{"compound": "Mg2AgInTe4", "space_group": "I-42m", "system": "Si substituting for In, 1 in 4", "method": "DFT-r2SCAN", "unit-cell edge length a [Å]": 6.517, "lattice constant c [Å]": 12.67, "avg. dopant–NN distance (4 neighbors) [Å]": 2.683, "lattice volume change on a per-atom basis [%]": -0.960}
{"compound": "WMo3S2Se6", "space_group": "P-6m2", "method": "rev-vdW-DF2", "unit-cell edge length a [Å]": 3.269, "lattice constant c [Å]": 25.75}
{"compound": "In₂GaAs₂Sb", "space_group": "I4̄m2", "system": "Hf_In center, 1/10 substitution", "method": "DFT-r2SCAN", "unit-cell edge length a [Å]": 4.316, "lattice constant c [Å]": 18.52, "avg. dopant–NN distance (4 neighbors) [Å]": 2.683, "lattice volume change on a per-atom basis [%]": 0.517}
{"compound": "Na₆P₂SbSe₇", "space_group": "R3m", "system": "large pair separation", "method": "DFT-r2SCAN", "unit-cell edge length a [Å]": 10.38, "lattice constant c [Å]": 26.05, "minimum distance between the two antimony atoms [Å]": 6.393}
{"compound": "lanthanum diselenide (LaSe₂)", "space_group": "Pma2", "system": "I_Se center (site 1 of 4), 1/16 substitution", "method": "DFT-r2SCAN", "unit-cell edge length a [Å]": 8.608, "lattice constant b [Å]": 4.338, "lattice constant c [Å]": 8.602, "avg. dopant–NN distance (5 neighbors) [Å]": 3.313, "lattice volume change on a per-atom basis [%]": 1.782}
{"compound": "MgSiO3 post-perovskite", "space_group": "Cmcm", "method": "DFT-r2SCAN", "unit-cell edge length a [Å]": 2.685, "lattice constant b [Å]": 9.093, "lattice constant c [Å]": 6.656}
{"compound": "Ag₃VS₃Se", "space_group": "R3m", "system": "Mg_Ag center, 1/12 substitution", "method": "DFT-HSE06", "unit-cell edge length a [Å]": 8.757, "lattice constant c [Å]": 10.28, "avg. dopant–NN distance (4 neighbors) [Å]": 2.472, "lattice volume change on a per-atom basis [%]": 0.144}
{"compound": "TaIrNiZn", "space_group": "I4̄m2", "system": "Cu_Ir center, 1/8 substitution", "method": "DFT-r2SCAN", "unit-cell edge length a [Å]": 3.920, "lattice constant c [Å]": 7.194, "avg. dopant–NN distance (12 neighbors) [Å]": 2.676, "lattice volume change on a per-atom basis [%]": -0.323}
{"compound": "ZrCu2Ga", "space_group": "Fm-3m", "system": "Al substituting for Ga, 1 in 8", "method": "DFT-r2SCAN", "unit-cell edge length a [Å]": 6.184, "avg. dopant–NN distance (8 neighbors) [Å]": 2.650, "lattice volume change on a per-atom basis [%]": 0.143}
{"compound": "CsKPdH₄", "space_group": "I4̄m2", "method": "DFT-r2SCAN", "unit-cell edge length a [Å]": 6.136, "lattice constant c [Å]": 8.239}
{"compound": "Ba₂MgAl₃Ge₄", "space_group": "C222", "system": "Cd_Al center (5-fold site), 1/9 substitution", "method": "DFT-r2SCAN", "unit-cell edge length a [Å]": 6.745, "lattice constant b [Å]": 6.730, "lattice constant c [Å]": 10.39, "avg. dopant–NN distance (5 neighbors) [Å]": 2.775, "lattice volume change on a per-atom basis [%]": 0.971}
{"compound": "HfSn2SiO8", "space_group": "I-4m2", "system": "Al substituting for Si, 1 in 4", "method": "DFT-r2SCAN", "unit-cell edge length a [Å]": 6.699, "lattice constant c [Å]": 6.418, "avg. dopant–NN distance (4 neighbors) [Å]": 1.760, "lattice volume change on a per-atom basis [%]": 0.715}
{"compound": "1T-VS2", "space_group": "P-3m1", "system": "Pb substituting for V, 1 in 9", "method": "r2SCAN+D3(BJ)", "unit-cell edge length a [Å]": 3.363, "lattice constant c [Å]": 5.612, "avg. dopant–NN distance (6 neighbors) [Å]": 2.601, "lattice volume change on a per-atom basis [%]": 5.632}
{"compound": "ordered In₂.₅Ga₀.₅S₄", "space_group": "I4̄", "method": "DFT-r2SCAN", "unit-cell edge length a [Å]": 9.114, "lattice constant c [Å]": 7.887}
{"compound": "TiWSi", "space_group": "Pnma", "system": "Mg_Ti center, 1/8 substitution", "method": "DFT-r2SCAN", "unit-cell edge length a [Å]": 6.751, "lattice constant b [Å]": 3.367, "lattice constant c [Å]": 8.070, "avg. dopant–NN distance (15 neighbors) [Å]": 3.009, "lattice volume change on a per-atom basis [%]": 0.827}
{"compound": "La₃NbO₇", "space_group": "Cmcm", "system": "Bi_Nb center, 1/4 substitution", "method": "DFT-HSE06", "unit-cell edge length a [Å]": 11.13, "lattice constant b [Å]": 7.690, "lattice constant c [Å]": 7.793, "avg. dopant–NN distance (6 neighbors) [Å]": 2.082, "lattice volume change on a per-atom basis [%]": 1.790}